LDA on r2SCAN+rVV10 geometries gives a free-standing (110) slab of tetragonal (P42/nmc) HfO2 with 3 cation layers (indexing cell: 3.6 × 3.6 × 5.2 Å, adsorbates: none) (remark: not checked against measurements) a relative energy of the parent bulk polymorph, referenced to bulk monoclinic P21/c of 114.6 meV per cation. one-shot HSE06 on r2SCAN+rVV10 orbitals and geometries gives a free-standing (011) film of 8 cation layers cut from polar orthorhombic (Pca21) ZrO2 (polar axis c, with 3 HCl taken up on each face per 38 Å² cell) (remark: not checked against measurements) a relative energy of the parent bulk polymorph, referenced to bulk monoclinic P21/c of 62.4 meV per cation. r2SCAN+rVV10 gives a free-standing (001) film of 6 cation layers cut from polar orthorhombic (Pca21) Hf0.5Zr0.5O2 (polar axis c, Hf and Zr in alternate planes, with 2 × (F⁻ added on the positive face and O replaced by F on the negative face) per 26 Å² cell, faces named by its polarization as cut) (remark: not checked against measurements) a relative energy of the parent bulk polymorph, referenced to bulk monoclinic P21/c of 39.3 meV per cation.